Calculations on a (0 1 0)-oriented TiMo2 surface (space group No. 69) (4.6 Å thick film) with PBE yield a mean NN distance of 2.564 angstrom, a distance between the top and bottom atomic planes of the slab of 2.326 angstrom and a minimum interatomic distance of 2.504 angstrom.